tetragonal NiAlS2 [I-42d, No. 122], neutral sulfur vacancy defect (VS), 32-site supercell by hybrid DFT (HSE06) => net spin moment of the cell 8 μB, largest spin moment on one atom 1.276 μB
HfTa2Te6 [C2/m] by r²SCAN+D3(BJ) => volume 28.0 Å³/atom
orthorhombic Rh2Sb [Pnma, No. 62], neutral rhodium vacancy defect (VRh) (site 2 of 2), Rh-rich limit, 24-atom supercell by DFT (LDA) (remark: doubtful: it includes the strain energy of another functional's geometry) => formation energy 0.56 eV
orthorhombic Ti2RuCoSi2(100) surface [Pmn21, No. 31], 7.6 Å thick film by DFT (LDA) => density of states within about 0.2 eV of the Fermi level 0.889 states/eV per atom
W2TiSi2C5 [R3m], neutral W-on-Si antisite (site 1 of 2), 40-atom cell, from the pure elements by DFT (r2SCAN) => formation energy 1.59 eV
ZrIBr2 [Cmcm] by vdW-DF-cx (remark: doubtful: the cells may differ in a second way, such as a distortion that only some of them made, so their differences needn't come from the stated change) => density of states within about 0.4 eV of the Fermi level 0.709 states/eV per atom
orthorhombic RbNa5As2 [Immm, No. 71] by DFT (r2SCAN) => lattice constant a 4.984 Å, lattice constant b 8.914 Å, lattice constant c 11.46 Å
trigonal SrH12O6Cl2 [P321, No. 150], bromine at the chlorine position (BrCl), on 1 of 4 sublattice sites by HISS => calculated widest gap near the Fermi level 6.674 eV, calculated gap between filled and empty levels 6.674 eV
tetragonal Rb2NaZrOF5 [I4mm, No. 107] by SevenNet-l3i5+D3(BJ) (machine-learned potential) => elastic constant C44 21.51 GPa, Poisson's ratio (Hill average) 0.265, longitudinal speed of sound in a polycrystal 4.197 km/s, transverse speed of sound in a polycrystal 2.372 km/s, elastic Debye temperature 305.5 K
orthorhombic ZrMoSi [Pnma, No. 62] by mBEEF => density of states within about 0.4 eV of the Fermi level 0.437 states/eV per atom
cubic TaVRuAl(110) surface [F-43m, No. 216], 4.4 Å thick film by DFT (PBEsol) => surface energy 2.51 J/m2
orthorhombic MgRuIn2 [Cmcm, No. 63] by DFT (PBEsol) => lowest optical phonon at the zone centre (negative if imaginary) 75.43 cm⁻¹
Tl2HgSiSe4 [I-42m], (001) surface, 13.4 Å film by DFT (LDA) (remark: doubtful: it includes the strain energy of another functional's geometry) => surface energy 0.76 J/m2
BAl4PSb2As2 [Pm] by DFT (PBEsol) => formation energy -0.09 eV/atom
TiPSe, film, in (001) orientation,, around 12 Å in thickness, indices relative to the ordered structure's axes by DFT (LDA) => work function 5.23 eV
rhombohedral LaCuO3 by DFT (PBEsol) => density of states within about 0.4 eV of the Fermi level 0.260 states/eV per atom
cubic MgZrAuAg [F-43m, No. 216], neutral zirconium antisite on the magnesium site (ZrMg), 32-atom cell, chemical potentials of the pure elements by OFR2 (remark: doubtful: it includes the strain energy of another functional's geometry) => formation energy 0.96 eV
rhombohedral LaPdCuGa [R3m, No. 160] by PET-OMat-S (machine-learned potential) => volume 20.6 Å³/atom
monoclinic AgSeO3 [P21/m, No. 11] by HSE03 => calculated band gap 0.00 eV
tetragonal LaPdMnGe2 [I-4m2, No. 119], neutral palladium vacancy defect (VPd), 25-site supercell by PBEsol+DMFT => largest lasting moment of a d shell in the paramagnet 3.525 μB, largest instantaneous moment of a d shell 3.675 μB
AlB2PAs2 [Imm2], Si substituting for As, 1 in 18 by r²SCAN+SOC => substitution energy 1.12 eV
FeBi2F8 [C2/m], (010) surface, 7.3 Å film by r²SCAN+rVV10 => electron affinity 3.25 eV
monoclinic Sb2SeTe2 [P21/m, No. 11], neutral antimony vacancy defect (VSb) (next to 1 Se and 5 Te), 40-atom cell, chemical potentials of the pure elements by PET-OMat-S+D3(BJ) (machine-learned potential) => formation energy 1.16 eV
Ni5Pt3Pd6Al2 [C2] by GAM (remark: doubtful: it includes the strain energy of another functional's geometry) => formation energy -0.21 eV/atom
trigonal TeP2O6F2 [P-3, No. 147], freestanding sheet, number of layers: 2 by SevenNet-l3i5+D3(BJ) (machine-learned potential) => cleavage energy 0.26 J/m2
SnGeIn4Te8 [C2/m] by rVV10 => lowest optical phonon at the zone centre (negative if imaginary) -45.17 cm⁻¹
trigonal CsRbCd2P2 [P-3m1, No. 164], neutral cadmium antisite on the phosphorus site (CdP), 24-atom cell, chemical potentials of the pure elements by DFT (r2SCAN) (remark: doubtful) => formation energy 2.26 eV
rhombohedral trisilver arsenate [R3c, No. 161] by MACE-MPA-0 (machine-learned potential) => elastic constant C44 12.87 GPa, Poisson's ratio (Hill average) 0.404, longitudinal speed of sound in a polycrystal 3.376 km/s, transverse speed of sound in a polycrystal 1.353 km/s, elastic Debye temperature 183.0 K
cubic V2MoMn(110) surface [Fm-3m, No. 225], 8.3 Å thick film by optB86b-vdW (remark: doubtful: it includes the strain energy of another functional's geometry) => surface energy 3.20 J/m2
tetragonal SnGeO2 [P4/nmm, No. 129] by hybrid DFT (HSE06) => calculated widest gap near the Fermi level 1.254 eV, calculated gap between filled and empty levels 1.254 eV
monoclinic Hf3Zr2N4 [C2/m, No. 12] by v2-sregTM => density of states within about 0.4 eV of the Fermi level 0.389 states/eV per atom
Mg4Sc5Au [P4/mmm], neutral Au vacancy, 40-atom cell, from the pure elements by SOGGA (remark: doubtful: it includes the strain energy of another functional's geometry) => formation energy 2.67 eV